{"compound": "4H-CSi", "system": "W_C center, polytype 4H, h site, charge q = +2, relaxed off-site into a configuration resembling W_i–V_C, free-carrier scattering omitted, defect density 1e20/cm³, directional average", "method": "PBEsol (partly with r2SCAN force constants) + T-matrix and Boltzmann transport", "remark": "the same calculation in r2SCAN missed its lab check on dopants that give free carriers; the defect's scattering is probably a little low; from a small supercell, whose images affect the defect strongly", "phonon thermal conductivity degradation (T = 300 K) [%]": 82, "additional thermal resistivity at 300 K [m K/kW]": 10}
{"compound": "otherwise chlorine-terminated Ge(001) 2x1 surface", "system": "reaction CH3* + H* → CH4(g) (recombinative desorption) at the two atoms of one dimer (Ge-CH3 and Sn-H), slab model with a 2.56 nm² lateral cell", "method": "HSE06-D3(BJ)//r2SCAN+rVV10 with a ωB97M-V cluster correction", "remark": "r2SCAN+rVV10 missed its lab check on barriers; the surface rearranged as it relaxed", "Ea [eV]": 2.17, "ΔE‡_rev (adsorbed products) [eV]": 1.65}
{"compound": "a-InGaZnO4", "system": "H atom (neighbours Ga at 1.73 Å (which has 4 O), In at 2.05 Å (4 O); nearest O at 2.45 and 2.50 Å) at an O vacancy holding one H (charge 0; as H on metal; the missing O was bonded to 1 In, 1 Ga and 1 Zn; nearest metals Ga at 1.9 Å, Zn at 1.9 Å, In at 2.5 Å, Ga at 2.6 Å and In at 2.9 Å)", "method": "r2SCAN", "remark": "a learned potential made the glass; it may ionize in a larger cell; this form is never the stable one in HSE06", "l = 0 component of the spin population in the atom's PAW augmentation sphere [electrons]": 0.012}
{"compound": "Si on Hf's site near the interface of monoclinic HfO2(001) on amorphous SiO2", "system": "3.9 Å into monoclinic HfO2 from interface 1, site bonded to 7 O", "method": "HISS", "remark": "one site in one model; the same calculation in HSE06 missed its lab check", "U_eff (q = -1) [eV]": 0.06}
{"compound": "rock-salt MgO with 1 Ga in place of Mg and 1 Li in place of Mg in a 16 f.u. cell", "system": "minimum-energy configuration among those sampled, fully optimized, I4/mmm symmetry, a ≤ b ≤ c in pseudocubic notation", "method": "PBEsol on r2SCAN+rVV10 geometries", "remark": "not checked against measurements", "⟨Z*aa⟩ of Mg [e]": 1.97, "mean Mg BEC along b [e]": 1.97, "average Born effective charge of Mg along the c axis [e]": 1.96, "⟨Z*aa⟩ of Li [e]": 1.08, "mean Li BEC along b [e]": 1.08, "average Born effective charge of Li along the c axis [e]": 1.20}
{"compound": "amorphous SiO2 with a surface OH concentration of 4.1 × 10¹⁴ cm⁻²", "system": "etch step (*O)2SiF2 + HF(g) + NH3(g) → (*O)SiF3 + *OH + NH3(g) (HF breaking the Si-O back bond, with NH3 as the proton's relay), initial Si site coordination: 2 F at 1.58/1.58 Å + 2 O at 1.59/1.61 Å, A_cell = 1.45 nm²", "method": "RPBE//r2SCAN+rVV10", "remark": "r2SCAN+rVV10 missed its lab check on barriers; a barrierless path may exist; a higher saddle may lie on the way; one patch of a glass that a learned potential made; one site of one small amorphous model; the product is barely a minimum; the reference surface relaxed to a lower form; the saddle covers only a later part of the step; the saddle covers only part of the step; the surface is metastable, as it has a lower form", "barrier for the reverse step, starting from the adsorbed products [eV]": 0.11}
{"compound": "protonolysis reaction GeH4(g) + (CH3)3CNH2(g) → GeH3NHC(CH3)3(g) + H2(g)", "method": "CCSD(T)//ωB97X-D3(BJ)", "ΔH of reaction at 298 K [kJ mol⁻¹]": 9.3}
{"compound": "ligand redistribution ZrF4(g) + SiH(CH3)3(g) → ZrHF3(g) + SiF(CH3)3(g)", "method": "ωB97M-V//ωB97X-D3(BJ)", "remark": "not checked against measurements", "activation enthalpy ΔH‡ at 298 K for the singlet pathway from isolated reactants [kJ mol⁻¹]": 77.2}
{"compound": "amorphous InZnO_x (In/Zn = 1/3)", "system": "In atom (with a share of the trapped electrons; neighbours O at 2.19, 2.24, 2.24 and 2.34 Å; nearest metal Zn at 2.78 Å; 2.46 Å from the defect) at interstitial H (charge -1; as a hydroxyl; nearest metals In at 2.5 Å, Zn at 2.5 Å, Zn at 2.6 Å, Zn at 2.6 Å and Zn at 2.7 Å)", "method": "LAK ΔSCF on r2SCAN geometries", "remark": "not checked against measurements; a learned potential made the glass; it may ionize in a larger cell; metals trap two of the electrons, and in HSE06 such forms are almost never as stable as charge +1; includes a lasting rearrangement of the glass; without the cell's charged background, about 0.2 eV higher per unit of positive charge", "In 3d BE shift vs. mean In BE of the defect-free film [eV]": -0.91}
{"compound": "MeOH adsorbed on Ge(110), with one H on each top Ge atom", "system": "coverage 0.74 × 10¹⁴ cm⁻², molecular state", "method": "rev-vdW-DF2//r2SCAN+rVV10", "remark": "not checked against measurements", "adsorption energy, negative when adsorption is favourable [eV]": -0.20}
{"compound": "a single Na adatom on W(100)", "method": "r2SCAN+rVV10", "remark": "the slab's magnetism may be an artefact", "nearest W neighbor distance at the minimum-energy binding site [Å]": 3.31, "had at the global-minimum site (zero at the clean surface's outermost atom) [Å]": 2.56, "net Bader charge at the lowest-energy adsorption site [e]": 0.78, "adatom local spin magnetic moment, magnitude, by Hirshfeld analysis at the energetically most favorable site [Bohr magnetons]": 0.00}
{"compound": "W(110)–amorphous SiO2–W(110) junction with O added at an areal density of 1.8 nm⁻²", "system": "W atom (bonded to 1 O at 2.05 Å and 10 W at 2.70 to 3.21 Å; bonded to the added O; 4.4 Å into the electrode from the electrode's other outer plane) at interstitial O (3.6 Å into the electrode from the electrode's outer plane) in a stack", "method": "PBEsol ΔSCF on r2SCAN geometries", "remark": "atoms' shifts narrowly missed their lab check; one small model of the interface; the stack has a lower, rebuilt form", "W 4f chemical shift relative to the same atom in the absence of the defect [eV]": 0.23, "initial-state contribution to the W 4f core-level shift relative to the same atom without the defect [eV]": 0.29, "contribution of final-state screening to the tungsten 4f XPS shift compared with the same atom without the defect [eV]": -0.06}
{"compound": "Fe substituting for Hf at the 180° domain wall on (010) in ferroelectric orthorhombic (Pca2_1) Hf0.5Zr0.5O2", "system": "tetragonal distortion in antiphase across a Pbca-like boundary, polar layers not offset, cation planes alternating along the c axis, net charge -1, defect at nonpolar parent coordinates (0, 0, 0), 53 Å² of boundary per defect", "method": "r2SCAN on r2SCAN+rVV10 geometries", "remark": "not checked against measurements; uncorrected for its images' field, which can attract the wall", "defect–domain-wall binding energy (positive = attractive) [eV]": 0.004, "magnitude of the defect energy difference between the two domains [eV]": 0.000}
{"compound": "interstitial O in amorphous In-Ga-Zn-O with an In:Ga:Zn atomic ratio of 2:1:3", "system": "at a site where it rests at charge 0 as a peroxide ion, with O bonded to Zn at 2.01 Å, Ga at 2.13 Å, Zn at 2.39 Å, and O bonded to Zn at 1.98 Å, Zn at 2.09 Å, In at 2.50 Å, Fermi level at the conduction band minimum, against ½O2", "method": "HSE06 (relaxed in HSE06)", "remark": "a learned potential made the glass; not checked against measurements, and a related check on crystals missed; one site in one model", "charged-state formation energy (q = 0) [eV]": 0.59, "charged-state formation energy (q = -1) [eV]": 0.49}
{"compound": "oxygen-vacancy–fluorine complex near the interface of an amorphous ZrO2 film on amorphous Al2O3", "system": "d_int = 0.1 Å (in a-Al2O3, from interface #1)", "method": "HSE06", "remark": "one site in one model; the glass itself may hold the carrier; the defect moves or rebonds away from this site; includes a wider rearrangement of the stack; involves a charge at which the stack's own anions bond to each other; this method missed its lab check", "thermodynamic transition level ε(+3/+1) relative to the valence band maximum of amorphous ZrO2 [eV]": 0.62}
{"compound": "a free-standing (0001) film of 4 cation layers cut from hexagonal (P-3m1) La2O3", "system": "indexed on a 3.9 × 3.9 × 6.1 Å cell, 2×2 cell, with 3 × (O replaced by NH) on each face per 53 Å² cell", "method": "HSE06 on r2SCAN+rVV10 geometries", "remark": "this method missed its lab check; sensitive to the arrangement of H; the k-mesh can miss a band edge", "IE from the bulk valence band edge (two-face mean) [eV]": 6.11}